Y10PN in P2/m
functional: PET-OMat-S (machine-learned potential)
volume: 28.7 A^3/atom

SnPb4Se3Te2 in R3m, rhombohedral
functional: DFT-r2SCAN
me*: 0.19 m₀

PbGe5 in P-4m2, tetragonal
functional: HISS
calculated Eg: 0.00 eV

CdAg2SiTe4 in I-42m, tetragonal
functional: DFT-r2SCAN
remark: without LO-TO splitting
top zone-centre optical mode: 346 cm-1

Ca2NaAsO in P4/mmm, tetragonal
functional: PBEsol+D3(BJ)
remark: doubtful: it includes the strain energy of another functional's geometry
ΔHf: -1.77 eV atom⁻¹

AgSr2LiP2 in P-6m2, hexagonal
functional: DFT-PBEsol
me*: 0.40 m₀

Ta2NbGe6 in C222
functional: DFT (LDA)
mean density of states in a window of roughly ±0.2 eV centred on EF: 0.397 states/eV per atom

In2AlAs3 in P3m1
functional: PET-OMAD-S (machine-learned potential)
volume: 26.4 A^3/atom

Au2Cs3I in Immm, orthorhombic, -3% axial strain along [001] at fixed cross-section
functional: PET-OMat-S (machine-learned potential)
lowest zone-centre optic mode frequency (negative when imaginary): 25.51 cm-1

Sc4P3Se in Pm-3m, cubic
functional: optB86b-vdW
mean density of states in a window of roughly ±0.2 eV centred on EF: 0.212 states/eV per atom

TiPdGe in P-6m2
functional: DFT-r2SCAN
mean density of states in a window of roughly ±0.2 eV centred on EF: 0.441 states/eV per atom
⟨vF⟩: 4.093 10⁵ m/s
isotropically averaged Drude plasma energy: 3.763 eV
basal-plane Drude plasma energy ħω_p: 2.710 eV
intraband plasma frequency ωp (E ∥ c): 5.271 eV
bulk resistivity × MFP, directional mean: 17.28 10⁻¹⁶ Ω m²

δ-WN in P-6m2, +5.4% shear strain between [1-100] and [11-20]
functional: DFT-HSE06
mean density of states in a window of roughly ±0.2 eV centred on EF: 0.439 states/eV per atom
⟨vF⟩: 8.193 10⁵ m/s
strain energy: 24.44 meV/atom
tangential stress: 14.42 GPa

ZnBaS2O8 in R-3, rhombohedral
functional: DFT-r2SCAN
volume: 12.7 A^3/atom

In3P2As in Pmn21
functional: PET-OMAD-S (machine-learned potential)
bulk elastic modulus: 61 GPa

LiCd2GaTe4 in I-42m, at 1.5 GPa
functional: DD-RSH-CAM
calculated Eg: 2.48 eV

MgO in Fm-3m, cubic, uniaxial strain ε = +1.6% along [110]
functional: mTASK
calculated Eg: 7.42 eV
experiment: unstrained MgO (Fm-3m): band gap = 7.83 eV